First-principles data

Compound	Symmetry	System	Theory	Remark	Result
pristine W(100)	-	one impact of a neutral 25 eV He atom, incident along the normal, on a line that passes 0.70 Å from W at the top and 1.57 Å from W 1.5 Å below the top, slab at 0 K	r²SCAN molecular dynamics	not checked against measurements; one trajectory, not a mean	kinetic energy of the scattered He 23.61 eV; fraction of incident energy retained by the reflected He 94.5 %; polar emission angle of reflected helium, measured from the target normal 22 degrees; deflection angle of the reflected He from its incoming direction 158 degrees
gas-phase reaction B(vinyl)3 → BH(vinyl)2 + C2H2	-	-	ωB97M(2)//PBE0-D3(BJ)	not checked against measurements	reaction enthalpy at 298 K 185.0 kJ mol⁻¹
α-quartz SiO<sub>2</sub>(0001) with a geminal silanol density of 9.7 nm⁻²	-	surface O atom (bonded to H and Si, and to In of the adsorbate; donating an H bond to O; 0.2 Å below the adsorbate-free surface's top heavy atom) beside intact adsorbed InMe3, coverage 0.70 per nm²	r²SCAN on r²SCAN+rVV10 geometries	-	ground-state Bader charge of O -1.52 e; Bader charge on core-ionised O, counting the hole's positive charge -0.91 e
Si	Fd-3m	In on Si's site at the Frank partial of interstitial type, Burgers vector 1/3⟨111⟩, line along ⟨110⟩, fault plane (111), core structure: 5/7 ring, with every atom fourfold, one defect per 15.4 Å of line	r2SCAN	this method missed its lab check	binding energy to the dislocation (positive = attractive) at a Fermi level 0.16 eV above the VBM 1.33 eV; binding energy to the dislocation (positive = attractive) at a Fermi level 0.42 eV above the VBM 1.00 eV
gas-phase dissociative electron attachment e⁻ + SiHEt2 → SiHEt + C2H5⁻	-	-	r²SCAN-D4//ωB97X-D3(BJ)	not checked against measurements	thermodynamic threshold (T = 0 K) 3.05 eV
reaction CH<sub>3</sub>C(CH<sub>2</sub>)C(C)CH<sub>2</sub>* + O* → CH<sub>2</sub>C(C)C(CH<sub>2</sub>)CH<sub>2</sub>* + OH* on the Ru(10-15) surface	-	-	RPBE//rev-vdW-DF2	not checked against measurements	reaction energy at infinite separation of the adsorbed species 0.42 eV
180°-twisted (antiparallel) SnSe<sub>2</sub> bilayer whose stacking slides from AbC AcB to AbC BaC	-	under a vertical pressure of 2 GPa, sites lettered from the bottom, anions in capitals	rev-vdW-DF2	not checked against measurements; sensitive to the choice of valence shells	interlayer slip barrier 50.04 meV per unit cell; barrier height per unit area along the sliding path 3.922 meV Å⁻²; theoretical shear strength for interlayer slip 884 MPa
CH<sub>3</sub>C(C)OH* on Rh(111)	-	-	optB88-vdW//rev-vdW-DF2	the same calculation in rev-vdW-DF2 missed its lab check	E<sub>form</sub> (ref. CH<sub>4</sub>(g), H<sub>2</sub>O(g), H<sub>2</sub>(g)) 2.37 eV
low-density a-InGaZnO<sub>4</sub> (ρ = 5.24 g/cm³)	-	Ga atom (bonded to 4 O at 1.83 to 1.88 Å), defect-free, quenched sample 5	r2SCAN	such values missed their lab check; a learned potential made the glass	nuclear quadrupole coupling constant C_Q of ⁷¹Ga -21.6 MHz; electric field gradient asymmetry parameter 0.47
CNH on the mixed silicon/titanium-terminated Ti<sub>5</sub>Si<sub>3</sub> (0001) surface	-	-	rev-vdW-DF2	the program warned about an electronic state	Bader net charge Q<sub>ads</sub> -1.41 e; ΔΦ (after minus before adsorption) at one adsorbate per 1.44 nm² -0.17 eV; largest harmonic frequency of the adsorbed species 3347 cm⁻¹
gas-phase ion-pair formation e⁻ + EtCHO → CH3CHCHO⁺ + H⁻ + e⁻	-	parent molecule: propanal	ωB97M-V//ωB97X-D3(BJ)	not checked against measurements	thermodynamic threshold (T = 0 K) 11.68 eV
CH<sub>2</sub>CNHCH<sub>2</sub>* → CH<sub>2</sub>CNHCH* + H* on Co/Si-terminated CoSi(100)	-	-	optB88-vdW//rev-vdW-DF2	not checked against measurements	reaction energy at infinite separation of the adsorbed species 0.10 eV